DFT results

- Ca₂Ga₇Ge in No. 115: LDA electronic DOS in a window of about ±0.4 eV centered on the Fermi energy 0.284 states/eV per atom
- BaCaP₂ in No. 187: MACE-MPA-0 (machine-learned potential) volume per atom 28.8 Å³/atom
- RhPt₂Zn₃ in No. 123: PBEsol frequency of the lowest Γ-point optical mode (negative values denote imaginary frequencies) 82.83 cm^-1
- Ti2NbZn3 in P4/mmm, Zr substituting for Ti, 1 in 8: r2SCAN substitutional energy 0.04 eV
- MgCdSe₂ in No. 8: PBEsol volume per atom 27.1 Å³/atom
- (110)-oriented CrCo₂Ge Heusler alloy surface, 4.0 Å thick: LDA+SOC electronic DOS in a window of about ±0.2 eV centered on the Fermi energy 1.464 states/eV per atom, maximum spin magnetic moment on a single atom 1.995 Bohr magnetons, largest orbital moment magnitude on any atom 0.007 Bohr magnetons
- (101̄0)-oriented Ta₄W₂Mo₃ surface in No. 164, 3.9 Å thick: r2SCAN electronic DOS in a window of about ±0.2 eV centered on the Fermi energy 1.082 states/eV per atom
- B2 PdCu, silicon replacing copper (SiCu), 6.25% Si-doped: r2SCAN-L electronic DOS in a window of about ±0.4 eV centered on the Fermi energy 0.571 states/eV per atom
- CrAl₂ in No. 63, neutral vacant chromium site (VCr), 48-atom supercell: AM05 electronic DOS in a window of about ±0.4 eV centered on the Fermi energy 0.524 states/eV per atom, near-EF spin polarization -4.04 %, net spin magnetization integrated over the cell 2.502 Bohr magnetons, maximum spin magnetic moment on a single atom 2.044 Bohr magnetons
- Rh₃BSn in No. 127: PBEsol electronic DOS in a window of about ±0.2 eV centered on the Fermi energy 0.318 states/eV per atom, shear modulus (VRH average) 76.02 GPa, Young's modulus (Voigt–Reuss–Hill average) 205.0 GPa, elastic modulus C11 323.7 GPa, elastic modulus C12 177.0 GPa, elastic modulus C13 166.3 GPa
- HfTiMoCo in F-43m, (110) surface, 6.6 Å film: PBEsol electronic DOS in a window of about ±0.2 eV centered on the Fermi energy 1.313 states/eV per atom
- InGa₇P₆Sb₂ in No. 6, neutral phosphorus-on-antimony antisite defect (PSb) (next to 4 Ga), 32-atom supercell: r2SCANh calculated widest band gap in the vicinity of the Fermi level 1.345 eV, calculated energy gap between occupied and unoccupied states 1.345 eV
- NaAg₂Cl₃ in No. 139: r2SCAN volume per atom 21.5 Å³/atom
- α-tellurium dioxide in No. 92, iridium replacing tellurium (IrTe), 12.5% Ir-doped: HSE03 net spin magnetization integrated over the cell 1 Bohr magnetons, maximum spin magnetic moment on a single atom 0.585 Bohr magnetons
- Ge5Te6 in C2/m: PBEsol Debye temperature (elastic) 191.1 K
- SrSnGeO₅ in No. 15, antimony replacing tin (SbSn), site fraction 1/4: r2SCAN unit-cell edge length a 6.928 Å, unit-cell edge length b 9.354 Å, lattice constant c 7.366 Å, mean dopant-site bond length (CN = 6) 2.077 Å, ΔV_atom/V_atom 1.076 %